Computed values

Calculations on an O atom (bonded to 3 Ga; 2.85 Å from the defect) at an O vacancy with one H 2.8 Å away (charge -1; as H on metal; the missing O was bonded to 3 Ga; the metals nearest to the vacant site are Ga at 1.5 Å, Ga at 1.7 Å, Ga at 2.2 Å, Ga at 3.2 Å and Ga at 3.3 Å) in amorphous indium gallium oxide with an atomic In:Ga ratio of 1:5 with r²SCAN (remark: not checked against measurements; a learned potential made the glass; metals trap two of the electrons, and in HSE06 such forms are almost never as stable as charge +1; without the cell's charged background, about 0.2 eV higher per unit of positive charge; with the core hole its sign may differ) yield an initial-state O 1s binding-energy shift (relative to its element's mean in the defect-free film) of -0.10 eV and an initial-state O 1s binding-energy shift (relative to the same atom without the defect) of 0.18 eV.
Calculations on an O atom (bonded to 4 Zn; 2.84 Å from the defect) at an O vacancy holding one H (charge +1; as H on metal; the missing O was bonded to 4 Zn; nearest metals Zn at 1.9 Å, Zn at 2.0 Å, Zn at 2.0 Å, Zn at 2.6 Å and In at 3.0 Å) in amorphous indium zinc oxide with an atomic In:Zn ratio of 1:5 with r²SCAN (remark: not checked against measurements; a learned potential made the glass; without the cell's charged background, about 0.2 eV higher per unit of positive charge; with the core hole its sign may differ) yield an initial-state O 1s binding-energy shift (relative to its element's mean in the defect-free film) of -0.09 eV and an initial-state O 1s binding-energy shift (relative to the same atom without the defect) of 0.26 eV.
With r²SCAN, we obtain for an O atom (neighbours Zn at 1.90 Å (which has 3 O), Zn at 1.95 Å (4 O), Zn at 2.02 Å (4 O), Zn at 2.16 Å (5 O); 2.62 Å from the defect) at an O vacancy holding one H (charge -1; as H on metal; the missing O was bonded to 2 In and 1 Zn; nearest metals Zn at 1.9 Å, In at 2.1 Å, In at 2.2 Å, Zn at 2.6 Å and Zn at 2.9 Å) in amorphous indium zinc oxide with an atomic In:Zn ratio of 1:3 (remark: not checked against measurements; a learned potential made the glass; it may ionize in a larger cell; metals trap two of the electrons, and in HSE06 such forms are almost never as stable as charge +1; without the cell's charged background, about 0.2 eV higher per unit of positive charge; with the core hole its sign may differ) an initial-state O 1s binding-energy shift (relative to its element's mean in the defect-free film) of 0.06 eV and an initial-state O 1s binding-energy shift (relative to the same atom without the defect) of 0.47 eV.
With r²SCAN, we obtain for an O atom (bonded to 2 In and 1 Zn; to 3 In and 1 Zn without the defect; 3.19 Å from the defect) at an O vacancy holding one H (charge -1; as H on metal; the missing O was bonded to 4 Zn; nearest metals Zn at 1.6 Å, Zn at 1.6 Å, Zn at 1.8 Å, Zn at 2.1 Å and Zn at 3.3 Å) in amorphous indium zinc oxide with an atomic In:Zn ratio of 1:2 (remark: not checked against measurements; a learned potential made the glass; it may ionize in a larger cell; metals trap two of the electrons, and in HSE06 such forms are almost never as stable as charge +1; without the cell's charged background, about 0.2 eV higher per unit of positive charge; with the core hole its sign may differ) an initial-state O 1s binding-energy shift (relative to its element's mean in the defect-free film) of 0.23 eV and an initial-state O 1s binding-energy shift (relative to the same atom without the defect) of -0.08 eV.
With r²SCAN, we obtain for an O atom (bonded to 3 Ga and 1 Zn; 3.56 Å from the defect) at an O vacancy holding two H (charge +2; as one H on metal and a hydroxyl; the missing O was bonded to 3 Ga and 1 Zn; nearest metals Ga at 1.8 Å, Ga at 2.0 Å, Ga at 2.4 Å, Zn at 2.7 Å and Ga at 3.5 Å) in amorphous mixed oxide of indium, gallium and zinc in the atomic proportions 1:4:1 (remark: not checked against measurements; a learned potential made the glass; without the cell's charged background, about 0.2 eV higher per unit of positive charge; with the core hole its sign may differ) an initial-state O 1s binding-energy shift (relative to its element's mean in the defect-free film) of 0.51 eV and an initial-state O 1s binding-energy shift (relative to the same atom without the defect) of 0.19 eV.
Calculations on an O atom (bonded to 4 In; 2.98 Å from the defect) at interstitial H (charge +1; as a hydroxyl; nearest metals Ga at 2.4 Å, In at 2.6 Å, In at 2.7 Å, In at 2.8 Å and In at 3.1 Å) in amorphous indium gallium oxide with an atomic In:Ga ratio of 3:1 with r²SCAN (remark: not checked against measurements; a learned potential made the glass; without the cell's charged background, about 0.2 eV higher per unit of positive charge; with the core hole its sign may differ) yield an initial-state O 1s binding-energy shift (relative to its element's mean in the defect-free film) of 0.34 eV and an initial-state O 1s binding-energy shift (relative to the same atom without the defect) of -0.02 eV.
Calculations on an O atom (bonded to 2 In and 2 Zn; 3.37 Å from the defect) at interstitial H (charge +1; as a hydroxyl; nearest metals Zn at 2.3 Å, In at 2.6 Å, In at 2.7 Å, In at 2.7 Å and In at 2.8 Å) in amorphous In-Zn oxide (In:Zn = 2:1) with r²SCAN (remark: not checked against measurements; a learned potential made the glass; the structure isn't a minimum in HSE06; without the cell's charged background, about 0.2 eV higher per unit of positive charge; with the core hole its sign may differ) yield an initial-state O 1s binding-energy shift (relative to its element's mean in the defect-free film) of 0.08 eV and an initial-state O 1s binding-energy shift (relative to the same atom without the defect) of 0.09 eV.
With r²SCAN, we obtain for an O atom (bonded to 3 In; 2.69 Å from the defect) at interstitial H (charge -1; as a hydroxyl; nearest metals In at 2.6 Å, In at 2.7 Å, In at 2.8 Å, In at 3.5 Å and In at 3.6 Å) in amorphous In2O3 (remark: not checked against measurements; a learned potential made the glass; the structure isn't a minimum in HSE06; it may ionize in a larger cell; metals trap two of the electrons, and in HSE06 such forms are almost never as stable as charge +1; includes a lasting rearrangement of the glass; without the cell's charged background, about 0.2 eV higher per unit of positive charge; with the core hole its sign may differ) an initial-state O 1s binding-energy shift (relative to its element's mean in the defect-free film) of -0.21 eV and an initial-state O 1s binding-energy shift (relative to the same atom without the defect) of 0.17 eV.